PBEsol+D3(BJ)+U run on SSeTe₂Zn₄ [I-42m] finished: mean electron mass = 0.14 m_e
r2SCAN+SOC run on AlN₃ScY [P-3m1] finished: mean electron mass = 0.31 m_e
r2SCAN run on CsK3H4 [I4/mmm] finished: mean electron mass = 0.53 m_e
SG4 run on AuI₂Rb₃ [Immm] finished: mean electron mass = 0.71 m_e
r2SCAN+D3(BJ)-ATM run on Ag₃Cs₂NaRb₂S₄ [Fmm2] finished: mean electron mass = 0.26 m_e
TASK run on In2Al2AsSb3 [P3m1] finished: mean electron mass = 0.08 m_e
optPBE-vdW run on LiO₆Sc₂Ta [R3] (remark: doubtful) finished: mean electron mass = 3.33 m_e
PBEsol run on Al₂STe₂ [I4₁md] (remark: doubtful) finished: mean electron mass = 0.43 m_e
HSE06 run on GaInLi₂Te₄ [I-4] finished: mean electron mass = 0.25 m_e
PBEsol run on Tl2NaRhF6 [Fm-3m] finished: mean electron mass = 0.84 m_e
LDA run on Cd₂Mg₂NaP₃ [R-3m] (remark: doubtful) finished: mean electron mass = 0.32 m_e
TASK run on GeSi9 [I-4] (remark: doubtful) finished: mean electron mass = 0.26 m_e
r2SCAN-L run on AlCu₂GaTe₄ [I-4] (remark: doubtful) finished: mean electron mass = 0.24 m_e
PBEsol run on Cs5AuSOSe [P4mm] finished: mean electron mass = 0.45 m_e
PBEsol+U run on Pb₃S₄Zn [C2/m] finished: mean electron mass = 0.22 m_e
r2SCAN run on Ba₃MgN₂O [P4/mmm] finished: mean electron mass = 0.23 m_e
r2SCAN+SOC run on Ge₃Si₁₁ [R3m] finished: mean electron mass = 0.26 m_e
r2SCAN run on P₄Pt₄Zr₃ [I-42m] finished: mean electron mass = 0.25 m_e
PBEsol run on Ga₂Mg₂O₅ [R3m] finished: mean electron mass = 0.26 m_e
LDA run on Hg₂I₂O₄PSb [Pm] finished: mean electron mass = 0.81 m_e
PBEsol+D3 run on H₃LiS₂ [C2/m] (remark: doubtful) finished: mean electron mass = 0.85 m_e
r2SCAN+SOC run on AlInSeTe₃Zn [P1] (remark: doubtful) finished: mean electron mass = 0.43 m_e
LAK run on RbCsO [F-43m] finished: mean electron mass = 0.36 m_e
r2SCAN+D4 run on ordered Cs₀.₅Li₀.₅I [P4/nmm] finished: mean electron mass = 0.76 m_e
PBEsol run on B₂KLiO₄ [I-4] finished: mean electron mass = 0.67 m_e
rVV10 run on SrMgAsI [R-3m] finished: mean electron mass = 0.41 m_e
LDA run on Al₇As₂Sb₅ [R3m] finished: mean electron mass = 0.09 m_e
r2SCAN run on CsLi2TeBr [I4mm] finished: mean electron mass = 0.39 m_e
TASK run on BaMoSe₄ [I4₁/a] finished: mean electron mass = 1.15 m_e
PBEsol run on BaGeF6 [Fm-3m] finished: mean electron mass = 0.67 m_e
PBEsol run on AlGeKO₄ [I-4] finished: mean electron mass = 0.48 m_e
r2SCAN+D3(BJ) run on Bi₄SSe₃Te₂ [R3m] finished: mean electron mass = 0.17 m_e